{"formula": "CH₃-terminated amorphous SiO₂ (4.1 Si-CH₃ nm⁻²)", "case": "C atom (in C5H10O2; bonded to 4 C) of reacted tBuCOOH (turned into C6H13O2 (with CH3 from the slab, on Si)), adsorption density 0.69 nm⁻²", "xc": "r2SCAN ΔSCF on r2SCAN+rVV10 geometries", "remark": "not checked against measurements; one small patch, and a learned potential made the glass; other products may be lower", "core-level C 1s binding-energy shift (relative to C bonded to 4 C in gaseous tBuCOOH) [eV]": -1.34, "initial-state part of the C 1s shift (relative to C bonded to 4 C in gaseous tBuCOOH) [eV]": -0.54, "final-state (screening) part of the C 1s shift (relative to C bonded to 4 C in gaseous tBuCOOH) [eV]": -0.80}
{"formula": "a-HfO₂ with OH coverage of 6.7 nm⁻²", "case": "C atom (bonded to 2 H, O and C; one of 4 alike) of intact adsorbed Si(OEt)4, adsorption density 0.84 nm⁻²", "xc": "HSE06 ΔSCF on r2SCAN+rVV10 geometries", "remark": "not checked against measurements; one small patch, and a learned potential made the glass; a bond of the surface opens", "core-level C 1s binding-energy shift (relative to C bonded to 2 H, O and C in gaseous Si(OEt)4) [eV]": -0.83}
{"formula": "bare (0001)-oriented ruthenium surface", "case": "C atom (bonded to 3 H and C) of intact adsorbed BuOH, adsorption density 0.99 nm⁻²", "xc": "PBEsol ΔSCF on r2SCAN+rVV10 geometries", "remark": "not checked against measurements", "core-level C 1s binding-energy shift (relative to C bonded to 3 H and C in gaseous BuOH, after adding the adsorbate-free surface's work function) [eV]": -0.98}